Formula  Case  Theory  Remark  Electric quadrupole coupling constant C_Q of the O-17 nucleus [MHz]  Electric field gradient asymmetry parameter
low-density a-InGaZnO4 (ρ = 4.75 g/cm³)  O atom (bonded to 2 Ga and 1 Zn; 3.70 Å from the defect) at an O vacancy holding one H (charge +1; as H on metal; the missing O was bonded to 3 In; nearest metals In at 1.9 Å, In at 2.1 Å, In at 2.1 Å, Zn at 3.2 Å and Zn at 3.4 Å)  r2SCAN  such values missed their lab check; a learned potential made the glass  5.04  0.41